WHf2SSe5 (space group Cm)
functional: r²SCAN+D3(BJ)
density: 7.852 g/cm³
mean distance to the nearest neighbour: 2.560 Å
lattice constant a: 13.81 Å
lattice constant b: 3.572 Å
lattice constant c: 8.730 Å
β of the conventional cell: 108.1 °

MoK$_{3}$O$_{4}$ (space group I$\bar{4}$3m, cubic)
functional: DFT-r2SCAN
density: 3.156 g/cm³
mean distance to the nearest neighbour: 2.169 Å
lattice constant a: 6.632 Å
mean distance from the O site to its first shell of neighbours: 1.846 Å